DFT results

Task: estimate the r2SCAN result for MoCrC2 in P-3m1, No. 164.
Answer: density of states within about 0.2 eV of the Fermi energy 0.423 states/eV per atom and average band velocity magnitude at E_F 3.106 10⁵ m/s

Q: What does LDA give for Na2TaNbO6 in R3, No. 146?
A: The CBM effective mass is 0.72 m₀.

Q: What does PBE give for neutral nickel on the cobalt site in CoNiSi in F-43m, No. 216 (24 atoms per supercell)?
A: The average outward relaxation of the first-neighbor shell around the defect is 0.039 Å and the maximum host-atom displacement is 0.039 Å.

Q: What does vdW-DF-C09 give for LaY in P-6m2, No. 187?
A: The density of states within about 0.2 eV of the Fermi energy is 1.606 states/eV per atom.

Task: estimate the PBE result for InGaO3 in R32.
Answer: CBM effective mass 0.16 m₀

Task: estimate the PBEsol result for a sulfur atom occupying a phosphorus lattice site in aluminium phosphide in Imm2, No. 44 (-1% biaxial strain in the (110) plane, 1/16 doping).
Answer: lattice parameter a 3.830 Å, lattice parameter b 3.897 Å, c 5.416 Å, average distance from the dopant site to its 4 nearest neighbors 2.428 Å and volumetric strain based on volume per atom -0.142 %

Q: What does revPBE give for SrSnP in P4/nmm, No. 129?
A: The density of states within about 0.2 eV of the Fermi energy is 0.259 states/eV per atom.

Q: What does PBE give for a neutral oxygen monovacancy (site 5 of 6) in La3YO6 in P3m1, No. 156 (30 atoms per supercell)?
A: The average outward relaxation of the first-neighbor shell around the defect is 0.017 Å and the maximum host-atom displacement is 0.107 Å.

Task: estimate the LDA result for the CdZnO2(11-20) surface in R3m, No. 160 (5.0 Å thick).
Answer: avg. NN distance r_NN 1.920 Å, extent of the slab's atomic coordinates along the surface normal 3.561 Å and minimum atomic pair distance r_min 1.828 Å

Task: estimate the PBE result for the B20 manganese monosilicide(001) surface in P2_13, No. 198 (4.5 Å thick).
Answer: avg. NN distance r_NN 2.358 Å, extent of the slab's atomic coordinates along the surface normal 3.054 Å and minimum atomic pair distance r_min 2.330 Å

Task: estimate the r2SCAN result for Li substituting for Mn in a sheet of MnBr2 (25% Li).
Answer: net spin magnetization integrated over the cell 14 μB and largest local spin magnetic moment μ_spin 4.258 μB

Task: estimate the AM05 result for InCu2Sb in P-6m2, No. 187.
Answer: elastic modulus C13 53.52 GPa, elastic modulus C33 159.2 GPa, elastic modulus C44 49.05 GPa, Hill-averaged Poisson ratio 0.341, polycrystalline P-wave velocity 3.969 km/s and aggregate shear-wave velocity V_S 1.949 km/s

Task: estimate the PBE result for the MnPd4Zn(010) surface in P2_1/m, No. 11 (6.2 Å thick) (remark: not the ground state).
Answer: density of states within about 0.2 eV of the Fermi energy 0.403 states/eV per atom and largest local spin magnetic moment μ_spin 4.078 μB

Task: estimate the r2SCAN result for the (101) surface of TiSb2 in I4/mcm (8.7 Å film).
Answer: avg. NN distance r_NN 2.792 Å, extent of the slab's atomic coordinates along the surface normal 7.260 Å and minimum atomic pair distance r_min 2.760 Å

Q: What does HSE06@PBE give for a 2D sheet of Ga2SeS in P3m1, No. 156 (2 monolayers) (remark: doubtful)?
A: The conduction band minimum below the vacuum level is 3.43 eV.

Task: estimate the BLYP result for a phosphorus atom occupying an oxygen lattice site in argutite (germanium oxide) (1/16 substitution).
Answer: net spin magnetization integrated over the cell 0.969 μB and largest local spin magnetic moment μ_spin 0.400 μB

Q: What does rSCAN give for a slab model of the (001) surface of Sc2SnO5 (about 10 Å thick, orientation given in the ordered crystal's axes, with selenium in place of the outermost oxygen)?
A: The conduction band minimum below the vacuum level is 5.49 eV.

Q: What does PBEsol give for W substituting for Cr in TiCrC2 in R-3m (1 in 7)?
A: The substitution energy is -0.33 eV.

Task: estimate the HSEsol result for CuPt-ordered Ga2PAs.
Answer: calculated minimum direct energy gap 1.825 eV
In the lab, GaP0.5As0.5 (alloy, F-43m) shows a smallest direct gap of 2.04 eV (polycrystal, 1e+17 carriers per cm³, 300 K, electroreflectance).

Task: estimate the PBE result for an iron atom occupying a magnesium lattice site in AlB2-type magnesium diboride (1/8 substitution).
Answer: density of states within about 0.4 eV of the Fermi energy 0.267 states/eV per atom

Task: estimate the PET-OMat-S (machine-learned potential) result for Ti3CrMo2N6 in P-6.
Answer: atomic volume 10.3 Å3/atom

Task: estimate the PBE+D3(BJ) result for NbBiCl in P3m1, No. 156.
Answer: density of states within about 0.2 eV of the Fermi energy 0.561 states/eV per atom and average band velocity magnitude at E_F 4.305 10⁵ m/s

Task: estimate the r²SCAN+rVV10 result for the InGaTe2(11-20) surface in R-3m, No. 166 (8.5 Å thick) (remark: doubtful: it includes the strain energy of another functional's geometry).
Answer: surface energy per unit area 0.34 J/m^2

Task: estimate the HSEsol result for a phosphorus atom occupying a sulfur lattice site in a sheet of tungsten disulphide (1/24 substitution).
Answer: calculated widest band gap in the vicinity of the Fermi level 1.834 eV, net spin magnetization integrated over the cell 1 μB and largest local spin magnetic moment μ_spin 0.094 μB

Q: What does PBEsol give for a neutral germanium monovacancy in Si4Ge3C in P-43m, No. 215 (vs. pure elements, 32 atoms/cell)?
A: The defect formation enthalpy ΔH_f is 1.73 eV.

Task: estimate the MACE-MPA-0 (machine-learned potential) result for Sc2AlIn3N6 in P1, No. 1.
Answer: atomic volume 14.6 Å3/atom

Q: What does PBE+D3(BJ) give for 4H-tin(IV) sulfide?
A: The lattice parameter a is 3.668 Å, the c is 11.65 Å, the ρ_calc is 4.470 g/cm3, the avg. NN distance r_NN is 2.583 Å and the mean layer spacing is 5.827 Å.
As measured, it has a = 3.65, c = 11.8 Å (berndtite-4H). As measured, SnS2 (hexagonal, P-3m1) has a density of 4.5 g/cm³.

Q: What does PBE give for NiPd in R-3m, No. 166?
A: The density of states within about 0.2 eV of the Fermi energy is 1.495 states/eV per atom, the average band velocity magnitude at E_F is 3.032 10⁵ m/s, the spin polarization near E_F is -75.87 % and the largest local spin magnetic moment μ_spin is 0.798 μB.

Task: estimate the r²SCAN+D3(BJ) result for a sheet of GaSe in P-6m2 (2 layers).
Answer: calculated minimum direct energy gap 2.023 eV
Measurements on bulk GaSe (ε, P-6m2) find a smallest direct gap of 2.03 eV (single crystal, 300 K, from excitonic lineshape fit to absorption edge, E perpendicular to c, optical absorption).

Q: What does optB88-vdW give for a 2D sheet of hafnium ditelluride in P-3m1, No. 164 (2 monolayers)?
A: The work function Φ is 4.96 eV.

Task: estimate the r2SCAN result for Sc5Ta5Ge6 in Pm, No. 6.
Answer: lattice parameter a 7.754 Å, lattice parameter b 5.433 Å, c 7.775 Å and conventional unit-cell parameter β 119.3 °

Task: estimate the r²SCAN0 result for CdMg3SeTe3 in Pmm2, No. 25.
Answer: calculated widest band gap in the vicinity of the Fermi level 3.661 eV and calculated E_gap (HOMO-LUMO) 3.661 eV